Calculated properties

Calculations on C2GePb5 in R3m, No. 160 with r2SCAN+SOC yield a DOS within ~0.2 eV of E_F of 0.301 states/eV per atom.
Calculations on NaYAs2O7 in C2 (+2% uniaxial strain along [100], other dimensions held) with PET-OMAD-S (machine-learned potential) yield a strain energy of 1.864 meV per atom and a uniaxial stress (tension positive) of 2.068 GPa.
Calculations on AgAl3Cu2 in P4/mmm, No. 123 with EAM (force field) (remark: doubtful: it relaxed to a cell whose proportions differ from the given one's by over 8%) yield a B_0 of 106 GPa.
With vdW-DF3-opt1, we obtain for GeNi2 in P6_3/mmc, No. 194 (biaxially strained by -1% in the (11-20) plane) a computed band gap of 0.00 eV.
With HSE06, we obtain for CdZr5 in Cmmm, No. 65 (remark: doubtful: the average over energy may be far from the value at the Fermi level itself, and can even change the other way) a DOS within ~0.2 eV of E_F of 0.863 states/eV per atom.
With r2SCAN+D3(BJ), we obtain for TiMoS2Te2 in P3m1 (+1.5% shear strain between [11-20] and [0001]) a DOS within ~0.2 eV of E_F of 0.255 states/eV per atom, a strain energy of 0.166 meV per atom and a σ_shear of 0.154 GPa.
With rVV10, we obtain for MoS3SeW in Cm, No. 8 an average volume per atom of 19.3 Å³/atom.
Calculations on CdO6Sn2Sr in R3, No. 146 with r²SCAN yield a formation energy from the elements of -2.03 eV atom⁻¹.
Calculations on Co2AuCu in P4/mmm with TPSS (remark: doubtful: it includes the strain energy of another functional's geometry) yield a formation energy from the elements of 0.20 eV atom⁻¹.
With HSE06, we obtain for CaTe in P6_3/mmc, No. 194 (+0.5% uniaxial strain parallel to [1-100]) a computed smallest direct gap of 2.897 eV.
With PBEsol, we obtain for Ba4ZnIn in P4/mmm a B_0 of 15 GPa.
Calculations on SrScAgS3 in Cmcm with PBEsol yield a B_0 of 63 GPa.